When the elementary step CHCHCHCC* → CHCHCH* + C2* on θ-CuAl2(001) with Al termination is calculated with optB88-vdW//rev-vdW-DF2 (remark: not checked against measurements), the energy change of the surface reaction, each species adsorbed on its own is 0.16 eV. When the RhF6 + Al → RhF5 + AlF reaction with all species adsorbed on Rh(111) is calculated with harmonic transition-state theory on r²SCAN+rVV10//rev-vdW-DF2 (remark: the same calculation in rev-vdW-DF2 missed its lab check on barriers; the energy of spin polarization is rev-vdW-DF2's; the barrier may be too low, as DFT didn't follow the whole path; the slab's lower magnetic state isn't used), the 300 °C reverse rate constant per site at unit coverages, log10(k/s⁻¹) is -20.6. We ran ωB97M-V//ωB97X-D3(BJ) on the gas-phase dissociation TeH(tBu)⁻ (in loosely held pieces) → Te(tBu)⁻ + H (remark: not checked against measurements) and found that its dissociation energy at 0 K is 1.18 eV. We ran r²SCAN on an H atom (neighbours Ga at 2.13 Å (which has 4 O), Ga at 2.17 Å (4 O); nearest O at 1.93 and 2.25 Å) with the most spin in its sphere at interstitial H (charge 0; as H on metal; nearest metals Ga at 2.1 Å, Ga at 2.2 Å, Ga at 2.9 Å, Ga at 2.9 Å and In at 3.1 Å) in amorphous ternary oxide containing indium and gallium in a mole ratio of 1 to 5 (remark: a learned potential made the glass; the structure isn't a minimum in HSE06; this form is never the stable one in HSE06) and found that its integrated s spin density within the atom's PAW sphere is 0.288 electrons. We ran r²SCAN + T-matrix and Boltzmann transport on Se_O in α-alumina (defect charge q = 0, n_def = 1 × 10^20 cm^-3, T = 300 K, RTA solution) (remark: this method missed its lab check) and found that its phonon frequency at 50% cumulative lattice thermal conductivity is 3.9 THz and its Λph at 50% cumulative κph is 47 nm. We ran r²SCAN on GaAs (F-43m) at a substitutional Te doping level of 3.4×10²⁰ cm⁻³ (As-site dopant fraction x = 1.56%) (neutral dopants in a periodic supercell, undoped r2SCAN lattice parameters, without SOC) (remark: the same calculation in HSE06 missed its lab check) and found that its computed change in the gap between the host-like VBM and CBM on doping is 0.013 eV. We ran ωB97M-V/C-PCM//B3LYP-D4 on the aqueous reaction H2O + Si(OH)3(OIn(OH)2(H2O)) → Si(OH)4 + In(OH)3(H2O) (undissociated molecules at 1 mol/L in pure water, no explicit solvent) (remark: checked against only a few measurements) and found that its G(products) − G(reactants) at 25 °C is 17.2 kJ/mol. When dissociation of adsorbed CH3O into HCHO* and H* on Si-terminated t-MoSi2(112) (tetragonal) is calculated with RPBE//rev-vdW-DF2 (remark: not checked against measurements), the energy change of the surface reaction, each species adsorbed on its own is 0.50 eV. We ran HSE06 on amorphous InGaZnO4 with one O atom replaced by Cl (at the oxygen site bound to gallium at 1.89 and 1.89 Å and to indium at 2.20 Å before defect formation) (remark: a learned potential made the glass; not checked against measurements; one site in one model) and found that its O-vacancy filling reaction energy vs. ½Cl2 (q_empty = 0, q_filled = +1, EF at CBM, favorable below zero) is -1.55 eV and its O-vacancy filling reaction energy vs. ½Cl2 (q_empty = +2, q_filled = +1, EF at CBM, favorable below zero) is -0.74 eV. When La on Si's site in 3C-SiC [F-43m] (charge -1) is calculated with r²SCAN, the off-center displacement of La is 0.00 Å. We ran HSE06 on r²SCAN geometries on GaN:Zn (P6_3mc, N_Zn = 9.2×10²⁰ cm⁻³, substitutional on 2.08% of the Ga sublattice) (neutral dopants in a periodic supercell, undoped r2SCAN lattice parameters, without SOC) (remark: this method missed its lab check) and found that its absorption-edge blueshift of the pristine host in the rigid-band approximation (RBA) at equivalent hole doping is 0.245 eV, its conductivity effective mass of the undoped host with the same number of holes in the rigid-band model is 1.38 m0 and its unscreened intraband plasma energy ħω_p of the dopant-free host with the Fermi level rigidly shifted to the same hole density is 0.957 eV. We ran r²SCAN+rVV10 on (1-ethyl-1,4-cyclohexadiene)(ethylbenzene)ruthenium adsorbed on a full inhibitor layer of (dimethylamino)trimethylsilane (bound by SiMe3(NMe2) + H* → SiC3H9* + C2H7N; 0.7 per nm²) on methylated amorphous SiO2 as a model for SiOCH, with 2.8 Si–CH3 nm⁻² and 1.4 OH nm⁻² (1.45 nm² surface unit cell) (remark: not checked against measurements; crowded by its periodic images; one patch of a glass that a learned potential made; the slab may have a lower form) and found that its E_ads of the molecule (negative = bound) is -0.79 eV. We ran r²SCAN on hexagonal tantalum nitride (TaN) [P-6m2] (WC-type, [0001] tension under a constant hydrostatic pressure of 8 GPa, other stress components relaxed, stress and strain relative to the hydrostatic state) and found that its transverse strain along [2-1-10] at 15% tensile strain is -1.8 %. When Pt on Si's site in diamond cubic Si [Fd-3m] (in its lowest form at each charge) is calculated with r²SCAN (remark: the spin is unsure), the lowest diagonal component of the elastic dipole tensor in its principal axes, for charge state -1 and a Fermi level at the valence band edge (positive if it swells the crystal) is -7.9 eV, the middle eigenvalue of the elastic dipole tensor, charge state -1, EF at the valence band maximum (positive for lattice expansion) is -2.0 eV and the highest principal component of the elastic dipole tensor, P_max (charge state -1, Fermi level at the valence band maximum, positive for expansion of the host) is 6.6 eV. When one Bi atom on free-standing monolayer 1H-MoS2 with Re in place of one Mo is calculated with rev-vdW-DF2 on r²SCAN+rVV10 geometries (remark: not checked against measurements; assumes that the spin changes freely), the barrier to cross the sheet from its landing position is 6.21 eV. We ran LAK on r²SCAN geometries on an O atom (bonded to 3 In; 2.80 Å from the defect) at an O vacancy holding one H (charge -1; as H on metal; the missing O was bonded to 2 In and 2 Zn; nearest metals Zn at 1.8 Å, In at 2.0 Å, Zn at 2.3 Å, In at 2.7 Å and In at 3.7 Å) in amorphous oxide with a metal composition of In:Ga:Zn = 5:1:6 (remark: such values missed their lab check; a learned potential made the glass; it may ionize in a larger cell; metals trap two of the electrons, and in HSE06 such forms are almost never as stable as charge +1) and found that its electric quadrupole coupling constant C_Q of the O-17 nucleus is 4.11 MHz. We ran r²SCAN+rVV10 on rev-vdW-DF2 geometries on an ordered monolayer of the phosphonic acid C10H6F17O3P (R-PO(OH)2 → RPO3H* + H*, R = 1H,1H,2H,2H-perfluorodecyl, H* on a surface anion) on bare (-111)-oriented monoclinic HfO2 surface (remark: this kind of calculation missed its lab check; at one density or more, protons moved, so the layer isn't quite the equation's product) and found that its preferred areal density based on per-molecule energy (2.29 versus 3.44) is 2.29 molecules/nm². We ran r²SCAN+rVV10//rev-vdW-DF2 on the CCHCHCHCC adsorbate on Ru(10-15) (remark: the same calculation in rev-vdW-DF2 missed its lab check) and found that its E_form using CH4 gas and H2 gas as references is 5.51 eV. We ran r²SCAN+rVV10//rev-vdW-DF2 on MoCl4 adsorbed on the Si-terminated Mo5Si3(110) surface (remark: the same calculation in rev-vdW-DF2 missed its lab check; a bond is so stretched that an adsorbate may be little more than its pieces; some starts fell apart, so it may be short-lived) and found that its adsorption energy (negative values indicate binding) is -3.53 eV and its formation energy with Mo(s), HCl(g) and H2(g) as reference states is -4.37 eV. When cubic intermetallic Sr2Rh [Fm-3m] (r²SCAN geometry) is calculated with HSE06 (remark: the lattice has imaginary phonons at 295 K in one or more functionals), the ρ₀ × λ, isotropic constant electron mean free path is 16.9 ×10⁻¹⁶ Ω m². When (benzene)(1,3-cyclohexadiene)ruthenium adsorbed on bare β-Mo2N(001) (non-dissociative adsorption, θ = 0.69 nm⁻²) is calculated with r²SCAN+rVV10 (remark: this method missed its lab check; partly dissociated, with a bond stretched by over 18%; the surface is metastable, as it has a lower form), the E_ads (negative for stable adsorption) is -3.07 eV. When orthorhombic intermetallic Ba3Sn5 [Cmcm] (geometry optimized at the r²SCAN level, axis convention b < a < c) is calculated with r²SCAN + SOC, the specific Sharvin conductance, (111) plane is 0.178 ×10¹⁵ S/m². When the gas-phase reaction AlCl2(NHiPr) → AlCl2 + NHiPr is calculated with ωB97M(2)//PBE0-D3(BJ) (remark: not checked against measurements), the DH_298 (bond dissociation enthalpy) is 425.5 kJ/mol. When Ag on Au's site at the intrinsic stacking fault on (111) in Au [Fm-3m] (relative to its site in the bulk) is calculated with RPBE on rescaled r²SCAN geometries (VASP) (remark: not checked against measurements), the site energy at 1.2 Å from the fault center (hexagonal stacking) is 0.000 eV and the E_seg (cubic stacking, 3.6 Å from the fault midplane) is -0.001 eV. When Al-terminated Al3Ti(110) with an adsorbed H atom is calculated with r²SCAN+rVV10//rev-vdW-DF2 (remark: the same calculation in rev-vdW-DF2 missed its lab check), the formation energy referenced to gas-phase H2 is -0.18 eV. When interstitial Li in GeSi3 [P-4m2] (an ordered alloy) is calculated with r²SCAN (remark: may be far off, from a poor partition), the QTAIM charge of the Li atom with the defect in the +1 charge state is 0.86 e. We ran r²SCAN ΔSCF on HSE06 geometries on a Si atom (bonded to 4 O at 1.61 to 1.63 Å; 1.9 Å into the amorphous SiO2 from the interface) in a stack of atomistic model 4 of SiO2 on the (001) surface of silicon (remark: atoms' shifts narrowly missed their lab check; one small model of the interface; the frozen core made Si's shifts 12% too large in test molecules; includes this model's interface dipole) and found that its Si 2p binding energy shift relative to the average inside the Si layer is 3.74 eV. When the gas-phase ion-pair formation e⁻ + CHCl=CHCl → CHClCCl⁺ + H⁻ + e⁻ (parent molecule: (Z)-1,2-dichloroethylene) is calculated with B2GP-PLYP-D3(BJ)//ωB97X-D3(BJ) (remark: not checked against measurements), the 0 K thermochemical threshold energy is 12.71 eV. When the transition state of the gas-phase reaction Si(CH3)3(N(CH3)2) + Si(CH3)(OSiH3)3 → Si(CH3)4 + Si(OSiH3)3(N(CH3)2) (singlet path; second reactant: a molecular model of a methyl; surface modeled: a low-k organosilicate) is calculated with ωB97X-D3(BJ), the length of the developing silicon–nitrogen bond is 1.82 Å and the Mayer bond order of the incipient Si···N bond is 0.84. We ran RPBE//rev-vdW-DF2 on the reaction AlCpI* → AlI* + (Cp)* on Al-terminated γ-TiAl(110) (remark: this method puts whole depositions too far uphill) and found that its energy change of the surface reaction, each species adsorbed on its own is 0.08 eV. We ran r²SCAN on Ni_Y in cubic yttrium oxide (Wyckoff 8a site, 6-fold coordinated by O, mean neighbour distance 2.28 Å) (remark: this charge state isn't settled) and found that its nearest-neighbor Ni-O distance (charge state +3) is 1.87 Å, its Ni off-site displacement, q = +3 is 0.29 Å, its nearest-neighbor Ni-O distance (charge state -1) is 2.20 Å, its Ni off-site displacement, q = -1 is 0.03 Å, its nearest-neighbor Ni-O distance (charge state -2) is 1.87 Å and its Ni off-site displacement, q = -2 is 1.08 Å. When the dissociation of adsorbed SiCl2N(C(CH3)(NCH(CH3)2))(CH(CH3)2) into adsorbed iPr-amd and adsorbed SiCl2 on Co/Si-terminated CoSi2(110) (iPr-amd: N,N'-diisopropylacetamidinate) is calculated with optB88-vdW//rev-vdW-DF2 (remark: the same calculation in rev-vdW-DF2 missed its lab check), the activation barrier relative to the adsorbed reactant is 0.31 eV.